Simulation summary

An O atom (neighbours Ga at 1.85 Å (which has 5 O), In at 2.10 Å (4 O), In at 2.11 Å (5 O); 2.75 Å from the defect) at an O vacancy holding one H (charge 0; as H on metal; the missing O was bonded to 2 In and 1 Ga; nearest metals In at 1.7 Å, In at 2.1 Å, Ga at 2.9 Å, Zn at 3.0 Å and Ga at 3.1 Å) in a-InGaZnO₄ (low density, 5.53 g/cc) was studied in HSE06 on r²SCAN geometries (remark: not checked against measurements; a learned potential made the glass; it may ionize in a larger cell; this form is never the stable one in HSE06), where its oxygen-17 isotropic hyperfine coupling (HFC) equals -49.4 MHz, its oxygen-17 principal hyperfine parameter A of smallest magnitude equals -38.4 MHz, its principal ¹⁷O HFCC (middle in magnitude) equals -38.6 MHz and its ¹⁷O HFC tensor principal value of greatest magnitude equals -71.1 MHz.